compound, case, functional, remark, Ni 2p core-level shift with respect to the nickel interstitial in the 0 charge state [eV], initial-state contribution to the Ni 2p core-level shift relative to interstitial Ni in charge state 0 [eV], Ni 2p XPS shift due to final-state effects (referenced to interstitial nickel in the 0 charge state) [eV]
diamond cubic elemental silicon, "substitutional Se atom complexed with Ni in an interstitial position, charge 0, atom: Ni with 6 Si at 2.26 to 2.43 Å, part of the defect", r²SCAN ΔSCF, "such values missed their lab check, which had only other elements; one k-point can split like atoms by about 0.3 eV", 0.00, 0.14, -0.14